Calculated properties

low-density a-InGaZnO4 containing one V_O, ρ = 5.53 g cm⁻³, site-averaged
functional: HISS
remark: a learned potential made the glass; not checked against measurements; in r2SCAN it would probably ionise first at most sites; a larger cell would probably lower r2SCAN's barrier at most sites
E_a,min (single vacancy hop, q = 0): 2.17 eV